DFT results

When CuGeTe4 [C2/m] is calculated with r2SCAN+rVV10, the calculated electronic band gap Eg with SOC included is 0.00 eV.
We ran DFT (r2SCAN) on the Ba-Zn-Ga compound Ba6ZnGa3 [P2_1/m] and found that its intraband plasma frequency is 1.41 eV, its square root of the mean-square Fermi velocity is 2.08 ×10⁵ m/s, its ρ0λ product is 56.0 ×10⁻¹⁶ Ω m², its ħω_p,min is 1.13 eV, its maximum plasma energy ħω_p is 1.57 eV and its ρλ product along the best axis is 47.3 ×10⁻¹⁶ Ω m².
We ran DFT (r2SCAN) on the strontium palladium uranium oxide SrPdUO6 [P-31c] and found that its electron density-of-states effective mass is 18 m_0, its Nc at 300 K is 1.9e+21 cm^-3, its energy separation to the next conduction band is 0.00 eV, its hole mass is 2.1 m_0, its m*_DOS,h is 3.3 m_0 and its VB effective density of states at 300 K is 1.5e+20 cm^-3.
When PtIn3Ga [C2/m] is calculated with DFT (r2SCAN), the average QTAIM atomic volume of Pt is 24.7 Å³, the average QTAIM atomic volume of In is 23.5 Å³ and the average QTAIM atomic volume of Ga is 17.9 Å³.
When the calcium zinc arsenide Ca2Zn2As3 [C2/m] is calculated with DFT (r2SCAN), the electron density-of-states effective mass is 0.57 m_0, the Nc at 300 K is 1.1e+19 cm^-3, the energy separation to the next conduction band is 0.33 eV, the hole mass is 0.38 m_0, the m*_DOS,h is 0.97 m_0 and the VB effective density of states at 300 K is 2.4e+19 cm^-3.
When Cs2AgBiI6 double perovskite is calculated with r2SCAN+rVV10, the cell volume per atom is 43.4 Å³ per atom.
When CmPoBr [P4/nmm] is calculated with r2SCAN+rVV10, the cell volume per atom is 29.7 Å³ per atom.
When the scandium hafnium tantalum carbide ScHfTa2C4 [P2/m] is calculated with DFT (r2SCAN), the CIELAB lightness L* is 69, the a* coordinate in CIELAB color space is -2, the CIE 1976 b* coordinate is -1 and the chroma C* is 3.
When CoRuGaGe [F-43m] is calculated with DFT (r2SCAN) (remark: metallic, and in good metals electrons carry most of the heat), the κe (Wiedemann–Franz, 300 K) is 36 W/m-K, the Pugh ratio (K/G) is 4.05, the longitudinal wave speed cL is 5.15 km/s, the transverse sound velocity is 2.22 km/s, the mean acoustic wave velocity is 2.51 km/s, the θD is 319 K and the minimum lattice thermal conductivity κ_min is 0.98 W/m-K.
We ran hybrid DFT (HSE06) on C13H18ClNO2S [P-1] and found that its calculated min. direct gap is 5.19 eV and its calculated electronic band gap Eg with SOC included is 5.15 eV.
When (C6H12N10)Cl2 [P-1] is calculated with r2SCAN+rVV10, the electron effective mass along a direction 4° from [100] is 0.72 m_0 and the me*[010] is 5.5 m_0.
We ran DFT (r2SCAN) on BaZnSi3O8 [P-1] and found that its Pugh ratio (K/G) is 2.55, its longitudinal wave speed cL is 5.87 km/s, its transverse sound velocity is 2.98 km/s, its mean acoustic wave velocity is 3.34 km/s, its θD is 407 K and its minimum lattice thermal conductivity κ_min is 1.1 W/m-K.
When the barium plutonium oxide BaPuO3 [Pnma] is calculated with r2SCAN+U, the Pu spin moment magnitude (with SOC) is 3.40 μ_B and the net spin moment with SOC is 3.85 μB per formula unit.
When Sr3Ag2Zn2 [C2/m] is calculated with DFT (r2SCAN), the 4d orbital population per Ag atom (occupied states) is 9.9, the DOS-weighted average of E − EF over occupied Ag 4d states is -5.00 eV, the 3d orbital population per Zn atom (occupied states) is 10 and the DOS-weighted average of E − EF over occupied Zn 3d states is -7.48 eV.
We ran DFT (r2SCAN) on the yttrium scandium tin boride YSc2SnB [P4/mmm] and found that its interband ε2 at 0.5 eV is 20, its interband ε2 at 0.75 eV is 15, its interband ε2 at 1 eV is 16, its interband ε2 at 1.25 eV is 19, its interband ε2 at 1.5 eV is 19 and its interband ε2 at 2 eV is 17.
We ran DFT (r2SCAN) on the platinum nitride PtN2 [Pa-3] and found that its ΔE(VB1–VB2) is 0.00 eV.
We ran DFT (r2SCAN) on the Ca-Ni-Ga compound CaNiGa5 [P4/mmm] and found that its intraband plasma frequency is 5.78 eV, its square root of the mean-square Fermi velocity is 8.56 ×10⁵ m/s, its ρ0λ product is 13.6 ×10⁻¹⁶ Ω m², its ħω_p,min is 4.87 eV, its maximum plasma energy ħω_p is 6.18 eV and its ρλ product along the best axis is 12.1 ×10⁻¹⁶ Ω m².
We ran DFT (r2SCAN) on La4GeSi3 [Cm] and found that its nearest-neighbour spacing d(Si–Si) is 2.48 Å, its closest Ge–Si contact distance is 2.54 Å, its closest La–Si contact distance is 3.14 Å and its closest La–Ge contact distance is 3.17 Å.
We ran DFT (r2SCAN) on the scandium ruthenium aluminum boride Sc2Ru5AlB2 [P4/mbm] and found that its CIELAB lightness L* is 69, its a* coordinate in CIELAB color space is 11, its CIE 1976 b* coordinate is -2 and its chroma C* is 11.
We ran DFT (r2SCAN) on the barium bismuth oxide Ba11Bi9O30 [P-1] and found that its ρ is 7.67 g cm⁻³.
We ran DFT (r2SCAN) on the yttrium hafnium oxide Y2HfO5 [C2/c] and found that its elastic stiffness constant C44 is 51.4 GPa, its elastic stiffness constant C55 is 65.3 GPa, its elastic stiffness constant C66 is 70.0 GPa, its elastic stiffness constant C15 is 21.1 GPa, its elastic stiffness constant C25 is 13.9 GPa and its elastic stiffness constant C35 is -28.6 GPa.
When the Ca-Mg-Rh compound Ca3Mg4Rh4 [Immm] is calculated with DFT (r2SCAN), the zz component of the Mg electric-field-gradient tensor in its principal axis system is -0.32 ×10²¹ V/m², the EFG asymmetry (Mg) is 0.73, the Mg quadrupolar coupling constant CQ (absolute value) is 1.56 MHz and the position of the highest-frequency peak in the magnesium NQR spectrum is 0.430 MHz.
We ran DFT (r2SCAN) on FeCo14Ga [Cmmm] and found that its local magnetic moment on Fe is 2.97 μ_B and its local magnetic moment on Ga is -0.04 μ_B.
We ran r2SCAN+rVV10 on C17H8AgF3N2O3S [P-1] and found that its cell volume per atom is 11.6 Å³ per atom.